Simulation summary

| compound | symmetry | case | functional | result |
|---|---|---|---|---|
| orthorhombic ordered Sn0.4Ge0.2Si0.4 | Imm2 | In(Si) center (site 4 of 4), 25% In doping | DFT (PBEsol) | density of states within about 0.4 eV of the Fermi energy 0.190 states/eV per atom |
| tetragonal InPtMg2Sr | I4mm | In(Pt) (q = 0) center, 25-atom supercell | hybrid DFT (HSE06) | density of states within about 0.4 eV of the Fermi energy 0.450 states/eV per atom |
| tetragonal Ga4AuSr2Ge3 | P-4m2 | Sr(i) (q = 0) center, 40-atom supercell | DFT (r2SCAN) | density of states within about 0.4 eV of the Fermi energy 0.291 states/eV per atom |
| orthorhombic Ir6TiMg5 | Immm | - | hybrid DFT (HSE06) | density of states within about 0.4 eV of the Fermi energy 0.316 states/eV per atom |
| MgHfZn2 | P4/mmm | - | SCAN | density of states within about 0.4 eV of the Fermi energy 0.357 states/eV per atom |
| tetragonal Ga2InAg | P4/mmm | Ga(Ag) (q = 0) center, 32-atom supercell | DFT (PBEsol) | density of states within about 0.4 eV of the Fermi energy 0.368 states/eV per atom |
| cubic AgCoMo6 | Pm-3 | - | DFT (r2SCAN) | density of states within about 0.4 eV of the Fermi energy 0.831 states/eV per atom; spin polarization near E_F -12.86 %; maximum local spin moment 1.814 μB |
| tetragonal Zn8Ir4Ca | I4/mmm | - | r²SCAN+SOC | density of states within about 0.4 eV of the Fermi energy 0.378 states/eV per atom |
| ZrNi3Ge2Si2 | Pm | - | v2-sregTM | density of states within about 0.4 eV of the Fermi energy 0.406 states/eV per atom |
| monoclinic GaIn6Sb7 | C2/m | Zn(In) center (site 1 of 3), 1-in-18 replacement | DFT (r2SCAN) | density of states within about 0.4 eV of the Fermi energy 0.545 states/eV per atom |
| cubic AlTi3C | Pm-3m | Pb(Al) center, 1-in-8 replacement | DFT (r2SCAN) | density of states within about 0.4 eV of the Fermi energy 0.683 states/eV per atom |
| monoclinic Ni7PdGe2Si6 | Pm | Ge(Ni) (q = 0) center (next to 2 Ni, 2 Pd and 6 Si), 32-atom supercell | DFT (PBEsol) | density of states within about 0.4 eV of the Fermi energy 0.356 states/eV per atom |
| YbAl2Ge2 | P-3m1 | neutral Al-on-Yb antisite, 30-atom cell | DFT (PBEsol) | density of states within about 0.4 eV of the Fermi energy 2.079 states/eV per atom |
| tetragonal V3B2 | P4/mbm | - | DFT (PBEsol) | density of states within about 0.4 eV of the Fermi energy 0.396 states/eV per atom |
| tetragonal Pd2Ti | I4/mmm | Sb(Pd) center, 1-in-18 replacement | hybrid DFT (HSE06) | density of states within about 0.4 eV of the Fermi energy 0.336 states/eV per atom |
| orthorhombic PdSi | - | Pt(Pd) center, 1-in-16 replacement | hybrid DFT (HSE06) | density of states within about 0.4 eV of the Fermi energy 0.220 states/eV per atom |